Simulation summary

Task: estimate the PBEsol result for CaAl2C2 in P-3m1 (-1.2% biaxial strain in the (0001) plane).
Answer: volume 12.6 Å³/atom

Task: estimate the PBEsol result for Ca2HgPb in Fm-3m (on the lattice of Ca2HgGe) (remark: without LO-TO splitting).
Answer: highest zone-center phonon frequency 200 cm-1

Task: estimate the vdW-DF3-opt1 result for Cu1 K1 Na4 O2 Se1 in #123.
Answer: mean electron effective mass 0.58 m_e

Task: estimate the r2SCAN result for Fe1 Ru1 Sc2 in #123 (remark: doubtful).
Answer: highest zone-centre vibration of the computed cell 290.8 cm⁻¹

Q: What does MACE-MPA-0 (machine-learned potential) give for Bi1 Na3 Se4 in #121 (remark: without LO-TO splitting)?
A: The highest zone-center phonon frequency is 219 cm-1.

Task: estimate the r2SCAN-L result for CrB-type ScSi.
Answer: density of states within about 0.2 eV of the Fermi level 0.516 states/eV per atom and mean Fermi velocity 4.292 10⁵ m/s

Task: estimate the r2SCAN+SOC result for Rh2O3(II)-type Al₂O₃.
Answer: calculated smallest direct gap 6.562 eV
In experiments on Al2O3 (α, R-3c), the band gap is 8.8 eV (300 K).

Task: estimate the HSE06 result for Mg1 O1 in #156.
Answer: calculated band gap 5.22 eV
As measured, Mg1 O1 (rock salt, Fm-3m) has a band gap of 7.7 eV.

Q: What does SG4 give for In1 O1 Ti2 in #194?
A: The lowest optical phonon at the zone centre (negative if imaginary) is 64.67 cm⁻¹.

Task: estimate the HISS result for InAl3N2P2 in P3m1 (on the lattice of GaAl3N2P2).
Answer: calculated band gap 0.95 eV

Task: estimate the r2SCAN+D3(BJ) result for Ca3 Cu2 Mg1 in #123 (under biaxial strain of -1% in the (100) plane).
Answer: calculated band gap 0.00 eV

Task: estimate the DD-RSH-CAM result for ZnAlAsSe in R3m.
Answer: calculated band gap 2.73 eV

Q: What does HSE06 give for ordered Ta₀.₅Nb₀.₅W in #225?
A: The bulk modulus is 259 GPa.

Q: What does AM05 give for Cs2Pd3Se4 in Fmmm?
A: The volume is 30.0 Å³/atom.

Task: estimate the r2SCAN result for Be1 S1 Te2 Zn2 in #186 (under biaxial strain of +3% in the (112̄0) plane) (remark: without LO-TO splitting).
Answer: highest zone-center phonon frequency 546 cm-1

Task: estimate the PBEsol result for Ga1 P1 Pt2 Zr2 in #122 (remark: doubtful).
Answer: static dielectric constant 21.5